Simulation summary

[hybrid DFT (HSE06)] trigonal Sr3Fe2GaO9 in P-3m1: DOS within ~0.4 eV of E_F = 0.096 states/eV per atom, spin polarisation in the vicinity of the Fermi level = 95.26 %, largest on-site spin moment = 3.326 μB
[DFT (r2SCAN)] tetragonal Ni2AuSn in I4/mmm, substitutional In on the Sn site, substituted fraction x = 1/8 (remark: doubtful): DOS within ~0.4 eV of E_F = 0.525 states/eV per atom
[r2SCAN+SOC] monoclinic Mo2Ru2CN in Pm, neutral Ru vacancy (next to 1 C and 2 N), 36-atom supercell: DOS within ~0.4 eV of E_F = 0.590 states/eV per atom
[DFT (PBEsol)] trigonal Ta2Nb3C2N3 in P3m1: DOS within ~0.4 eV of E_F = 0.441 states/eV per atom
[optB88-vdW] NiPdCu4Zn6 in I4/mmm: DOS within ~0.4 eV of E_F = 0.329 states/eV per atom
[HSE12s] tetragonal Cu9ZnGa2 in P4/mmm, neutral Cu vacancy (site 1 of 4), 48-atom supercell: DOS within ~0.4 eV of E_F = 0.209 states/eV per atom
[r2SCAN+rVV10] WAlC2 in P3m1, B substituting for C (next to 1 Al and 3 W), 1 in 18: DOS within ~0.4 eV of E_F = 0.337 states/eV per atom
[TASK] orthorhombic NaOsO3 in Pnma: DOS within ~0.4 eV of E_F = 0.585 states/eV per atom
[hybrid DFT (HSE06)] cubic CaMgAg4 in F-43m: DOS within ~0.4 eV of E_F = 0.378 states/eV per atom
[DFT (PBEsol)] SrScPt2In in I-4m2, Mg substituting for In, 1 in 5: DOS within ~0.4 eV of E_F = 0.630 states/eV per atom
[DFT (LDA)] tetragonal MgLaPtGe2 in I-4m2, substitutional Au on the Pt site, substituted fraction x = 1/5: DOS within ~0.4 eV of E_F = 0.262 states/eV per atom
[DFT (PBEsol)] Cr3Ir in Pm-3n, Ru substituting for Cr, 1 in 24: DOS within ~0.4 eV of E_F = 1.302 states/eV per atom
[DFT (PBEsol)] α-titanium in P6_3/mmc: DOS within ~0.4 eV of E_F = 1.320 states/eV per atom
[vdW-DF-cx] rhombohedral Mg4Pd3 in R-3, neutral Mg vacancy (next to 2 Mg and 6 Pd), 28-atom supercell: DOS within ~0.4 eV of E_F = 0.396 states/eV per atom
[hybrid DFT (HSE06)] cubic V6RhCo in Pm-3, neutral Co vacancy, 32-atom supercell: DOS within ~0.4 eV of E_F = 0.622 states/eV per atom
[hybrid DFT (HSE06)] AlB2-type ScZn2, neutral Zn vacancy, 36-atom supercell: DOS within ~0.4 eV of E_F = 0.508 states/eV per atom
[hybrid DFT (HSE06)] Sr3PdP4 in Immm, Ca substituting for Sr (8-fold site), 1 in 12: DOS within ~0.4 eV of E_F = 0.122 states/eV per atom
[DFT (PBEsol)] orthorhombic Ir3B2 in Fdd2, neutral antisite Ir on the B sublattice, 30-atom supercell: DOS within ~0.4 eV of E_F = 0.572 states/eV per atom
[MS-PBEl] trigonal Mg2Pd3Sb in P-3m1: DOS within ~0.4 eV of E_F = 0.362 states/eV per atom
[DFT (r2SCAN)] Pt3Ni4 in R3m, Pd substituting for Ni (site 2 of 4), 25% Pd: DOS within ~0.4 eV of E_F = 0.848 states/eV per atom, spin polarisation in the vicinity of the Fermi level = -48.79 %, net spin magnetisation per cell = 3.878 μB, largest on-site spin moment = 1.138 μB
[DFT (r2SCAN)] orthorhombic Sc2ZrO in Cmmm: DOS within ~0.4 eV of E_F = 0.831 states/eV per atom, G_VRH = 58.89 GPa, E_VRH = 148.0 GPa, Hill-averaged Poisson ratio = 0.256, polycrystalline P-wave velocity = 6.220 km s⁻¹, polycrystalline transverse sound velocity = 3.561 km s⁻¹
[hybrid DFT (HSE06)] Y7Sc7Te2Se12 in P1, close pair: DOS within ~0.4 eV of E_F = 0.469 states/eV per atom
[mBEEF] rhombohedral In5Bi in R32: DOS within ~0.4 eV of E_F = 0.450 states/eV per atom
[DFT (PBEsol)] cubic ScTaRuIr in F-43m, neutral Ta vacancy, 32-atom supercell: DOS within ~0.4 eV of E_F = 0.636 states/eV per atom
[LAK] ScRu2Ge2 in I4/mmm, neutral Ge interstitial, 25-atom cell: DOS within ~0.4 eV of E_F = 0.423 states/eV per atom
[DFT (r2SCAN)] Zr4CoPd in P4/mcc: DOS within ~0.4 eV of E_F = 1.057 states/eV per atom
[r2SCAN+rVV10+SOC] triclinic Y3RhGe3 in P-1: DOS within ~0.4 eV of E_F = 0.508 states/eV per atom
[hybrid DFT (HSE06)] Ca2Pd6Sb3 in P31m, Bi substituting for Sb, 1 in 9: DOS within ~0.4 eV of E_F = 0.246 states/eV per atom
[DFT (LDA)] rhombohedral Ti3Nb2Al2C3 in R-3m: DOS within ~0.4 eV of E_F = 0.368 states/eV per atom
[DFT (r2SCAN)] orthorhombic MnFePtNi5 in Pmmm, substitutional Re on the Mn site, substituted fraction x = 1/4: DOS within ~0.4 eV of E_F = 0.610 states/eV per atom, spin polarisation in the vicinity of the Fermi level = -31.29 %, net spin magnetisation per cell = 39.71 μB, largest on-site spin moment = 3.846 μB
[rMS-RPBEl] cubic Pd3TlH in Pm-3m, substitutional Pb on the Tl site, substituted fraction x = 1/7 (remark: doubtful: the average over energy may be far from the value at the Fermi level itself, and can even change the other way): DOS within ~0.4 eV of E_F = 0.138 states/eV per atom
[DFT (r2SCAN)] tetragonal FeCo2Pt in P4/mmm, substitutional Ni on the Co site, substituted fraction x = 1/16: DOS within ~0.4 eV of E_F = 0.689 states/eV per atom, spin polarisation in the vicinity of the Fermi level = -64.93 %, net spin magnetisation per cell = 56.59 μB, largest on-site spin moment = 3.196 μB